{"compound": "reduced-density amorphous InGaZnO4 (ρ = 5.24 g cm⁻³)", "system": "Zn atom (bonded to 4 O; 2.78 Å from the defect) at interstitial H (charge -1; as a hydroxyl; nearest metals Ga at 2.4 Å, Zn at 2.8 Å, In at 2.9 Å, Ga at 3.0 Å and Ga at 3.2 Å)", "method": "HSE06 on r2SCAN geometries", "remark": "such values missed their lab check; a learned potential made the glass; it may ionize in a larger cell; metals trap two of the electrons, and in HSE06 such forms are almost never as stable as charge +1; includes a lasting rearrangement of the glass", "⁶⁷Zn quadrupole coupling C_Q (eQV_zz/h) [MHz]": -34.8}
{"compound": "indium zinc oxide (amorphous, 1 In per 3 Zn)", "system": "Zn atom (bonded to 4 O; 3.46 Å from the defect) at an O vacancy holding one H (charge +1; as H on metal; the missing O was bonded to 2 In and 2 Zn; nearest metals Zn at 1.8 Å, In at 2.2 Å, In at 2.4 Å, Zn at 2.6 Å and Zn at 3.0 Å)", "method": "LAK on r2SCAN geometries", "remark": "such values missed their lab check; a learned potential made the glass", "⁶⁷Zn quadrupole coupling C_Q (eQV_zz/h) [MHz]": 18.8}
{"compound": "amorphous 1:1:2 indium-gallium-zinc oxide", "system": "Zn atom (bonded to 4 O; 3.58 Å from the defect) at an O vacancy (charge 0; the missing O was bonded to 2 In and 2 Zn; nearest metals Zn at 1.7 Å, In at 1.8 Å, In at 2.5 Å, Zn at 2.6 Å and Zn at 3.5 Å)", "method": "r2SCAN", "remark": "such values missed their lab check; a learned potential made the glass; the sign means little, as η is near 1", "⁶⁷Zn quadrupole coupling C_Q (eQV_zz/h) [MHz]": 20.2, "ηQ": 0.96}